Computed values

Mg2CdZnS4 (space group Pmn21), temperature: 600, bands: hse06, doping: 21 by Boltzmann transport with scattering in proportion to the density of states (r2SCAN's bands fitted to HSE06's, with spin-orbit coupling) → thermopower at 600 K for hole doping of 10²¹ cm⁻³ in the DOS scattering model 101 μV K⁻¹
Au2GaInO4 (space group P-3m1, No. 164), temperature: 600, bands: hse06, doping: 21 by Boltzmann transport with scattering in proportion to the density of states (r2SCAN's bands fitted to HSE06's, with spin-orbit coupling) → thermopower at 600 K for hole doping of 10²¹ cm⁻³ in the DOS scattering model 103 μV K⁻¹
zincblende zinc sulfide by Boltzmann transport with scattering in proportion to the density of states (r2SCAN's bands fitted to HSE06's, with spin-orbit coupling) → thermopower at 600 K for hole doping of 10²¹ cm⁻³ in the DOS scattering model 80 μV K⁻¹